{"formula": "amorphous Al2O3 with 7.2 OH per nm²", "case": "C atom (bonded to 2 H and 2 C; C-C 1.52 to 1.53 Å) of intact adsorbed BuPO3H2, coverage 0.45 per nm²", "xc": "r2SCAN ΔSCF on r2SCAN+rVV10 geometries", "remark": "its lab check passed, but had no case like this; one small patch, and a learned potential made the glass; the surface is metastable, as it has a lower form", "binding energy Eb of the carbon 1s level with respect to the vacuum level of the surface without adsorbates (calibrated to one measured line) [eV]": 290.03}
{"formula": "aminated monoclinic HfO2(001), with 3.8 bridging NH2 and 3.8 bridging OH per nm²", "case": "C atom (in C7H5CoO2; bonded to H, 2 C and Co; one of 5 alike) of reacted CoCp(CO)2 (turned into C7H7CoNO2 (with NH2 from the slab, on Hf)), coverage 0.95 per nm²", "xc": "r2SCAN ΔSCF on r2SCAN+rVV10 geometries", "remark": "its lab check passed, but had no case like this; the surface is metastable, as it has a lower form; other products may be lower; less sure, as electrons probably drifted into a level that the hole pulls down", "binding energy Eb of the carbon 1s level with respect to the vacuum level of the surface without adsorbates (calibrated to one measured line) [eV]": 289.13}
{"formula": "β-Si3N4(0001) with 6.0 NH2 and 6.0 NH per nm²", "case": "C atom (in a molecule with no bond to the surface; bonded to 3 H and C; one of 6 alike) of intact adsorbed SiH2(NHtBu)2, coverage 0.67 per nm²", "xc": "PBEsol ΔSCF on r2SCAN+rVV10 geometries", "remark": "its lab check passed, but had no case like this", "binding energy Eb of the carbon 1s level with respect to the vacuum level of the surface without adsorbates (calibrated to one measured line) [eV]": 288.97}
{"formula": "Ru(0001)-(2×2) with 0.25 ML of O in hcp sites", "case": "C atom (in C12H9Co2O6; bonded to O and Co, and to 3 Ru of the surface; one of 2 alike) of reacted dicobalt hexacarbonyl tert-butylacetylene (split into C12H9Co2O6 (on O and Ru) and H (on Ru)), surface coverage 0.57 nm⁻²", "xc": "PBEsol ΔSCF on r2SCAN+rVV10 geometries", "remark": "its lab check passed, but had no case like this; other products may be lower", "C 1s core-level binding energy relative to EF (calibrated against one experimental peak) [eV]": 285.52}
{"formula": "Si(100)-(2×1):H with H–Si–Si–H dimers", "case": "C atom (in C8H18N2Ni; bonded to 3 H and C; C-C 1.52 Å; one of 4 alike) of the adsorbed product of the step Si-H* + Ni(iPr-amd)2 → Si-Ni(iPr-amd)* + HiPr-amd (iPr-amd = N,N'-diisopropylacetamidinato), surface coverage 0.85 nm⁻²", "xc": "r2SCAN ΔSCF on r2SCAN+rVV10 geometries", "remark": "its lab check passed, but had no case like this; the product may have lower forms", "binding energy Eb of the carbon 1s level with respect to the vacuum level of the surface without adsorbates (calibrated to one measured line) [eV]": 289.54}
{"formula": "α-cristobalite SiO2(101) surface with 2.4 OSi(CH3)3 and 2.4 OH groups per nm²", "case": "C atom (in a molecule with no bond to the surface; bonded to 3 H and C; 0.5 Å below the adsorbate-free surface's top heavy atom) of intact adsorbed Hf(MeCp)2Me(OMe), surface coverage 0.61 nm⁻²", "xc": "PBEsol ΔSCF on r2SCAN+rVV10 geometries", "remark": "its lab check passed, but had no case like this; one of several forms of this termination", "binding energy Eb of the carbon 1s level with respect to the vacuum level of the surface without adsorbates (calibrated to one measured line) [eV]": 289.06}
{"formula": "(0001) face of hexagonal-phase La2O3 after hydroxylation, with OH at an areal density of 10.0 nm⁻²", "case": "C atom (bonded to H, O and 2 C) of intact adsorbed iPrOH, surface coverage 0.83 nm⁻²", "xc": "PBEsol ΔSCF on r2SCAN+rVV10 geometries", "remark": "its lab check passed, but had no case like this; one of several forms of this termination; the surface is metastable, as it has a lower form; a little less sure, as it converged slowly", "binding energy Eb of the carbon 1s level with respect to the vacuum level of the surface without adsorbates (calibrated to one measured line) [eV]": 290.80}
{"formula": "bare Mo(110)", "case": "C atom (bonded to 3 H and N; one of 4 alike) of intact adsorbed Zr(NEtMe)4, coverage 0.65 per nm²", "xc": "r2SCAN ΔSCF on r2SCAN+rVV10 geometries", "remark": "its lab check passed, but had no case like this", "C 1s core-level binding energy relative to EF (calibrated against one experimental peak) [eV]": 285.59}